DFT results

| Formula | Symmetry | Case | experiment | Theory | Remark | γ_surf [J m⁻²] |
|---|---|---|---|---|---|---|
| tetragonal Pd5ZrSc4 | P4/mmm | (101) facet, 9.5 Å thick | - | HSE06 | doubtful: it includes the strain energy of another functional's geometry | 1.6 |
| antipolar orthorhombic zirconia | - | (010) facet, 5.0 Å thick | ZrO2 (amorphous): mean surface energy 0.7 J/m² (surface enthalpy, derived from experimental data) | rigid-ion Morse (force field) | - | 2.8 |
| orthorhombic Sc3SeS2 | Immm | (001) facet, 11.1 Å thick | - | SevenNet-0 (machine-learned potential) | - | 1.0 |
| Sn2Ge3Se4Te | Cm | (010) surface, 6.1 Å film | - | PET-MAD-S 1.6 (machine-learned potential) | - | 0.4 |
| orthorhombic WTaO4 | Pmn21 | (100) facet, 8.3 Å thick | - | PBEsol | doubtful: this method may have relaxed the cell to another structure than the given one | 1.5 |
| orthorhombic GaFe5 | Cmmm | (100) facet, 5.9 Å thick | - | HSE12 | doubtful: it includes the strain energy of another functional's geometry | 1.9 |
| monoclinic Mn2ScYCSi2 | Cm | (010) facet, 3.7 Å thick | - | PBEsol | - | 2.3 |
| ScCuOS | R-3m | (11-20) surface, 7.2 Å film | - | MACE-MPA-0+D3(BJ) (machine-learned potential) | - | 1.2 |
| hexagonal HfPo | P63/mmc | (11-20) facet, 3.7 Å thick | - | r2SCAN | - | 0.6 |
| monoclinic CsAsH2 | Cm | (010) facet, 8.9 Å thick | - | HSE06 | - | 0.1 |
| tetragonal MnK2Cl4Br2 | I4/mmm | (101) facet, 5.7 Å thick | - | PBEsol+U+SOC | doubtful: it includes the strain energy of another functional's geometry | 0.1 |
| CuBSSe | Cc | (010) surface, 10.8 Å film | - | r2SCAN | - | 0.3 |